Computed values

With rev-vdW-DF2, we obtain for SnHgSTe (P2$_{1}$/m, #11) a theoretical bandgap energy of 0.0 eV.
Calculations on CuMn2Al3 (P4/mmm) with PBEsol yield a magnetic moment per atom of 0.7 μ_B/atom.
Calculations on the strontium calcium arsenide SrCaAs$_{4}$ (C2/m, #12) with HSE06 yield a bulk modulus B$_{0}$ of 49 GPa.
Calculations on HfGeN$_{2}$O (I4mm, #107) with SevenNet-0+D3(BJ) (machine-learned potential) yield a C$_{44}$ of 17.89 GPa and a Poisson's ratio (Hill) of 0.382.